Calculated properties

crystal & space group & system & theory & remark & result & measured \\
\hline
Mn$_{3}$NZn & Pm$\bar{3}$m & on the lattice of Ni3ZnN & DFT (PBEsol) & - & mean density of states in a window of roughly ±0.2 eV centred on E$_{F}$ 0.793 states/eV per atom; spin polarization P close to the Fermi level -17.63 %; largest local magnetic moment (spin contribution) 1.317 μ_B & unstrained Mn3NZn (cubic, Pm-3m): ordered moment = 1 μB (for Mn, 4.2 K, Mn II site) \\
CSn$_{5}$ & P3m1 & - & DFT (PBE) & - & mean density of states in a window of roughly ±0.2 eV centred on E$_{F}$ 0.305 states/eV per atom & - \\
AgSc2S4 & I4/mmm & - & DFT (PBE) & doubtful & mean density of states in a window of roughly ±0.2 eV centred on E$_{F}$ 0.307 states/eV per atom & - \\
SbTe$_{3}$ & R3m & - & MS2 & - & mean density of states in a window of roughly ±0.2 eV centred on E$_{F}$ 0.609 states/eV per atom; average Fermi velocity 7.898 10⁵ m/s & - \\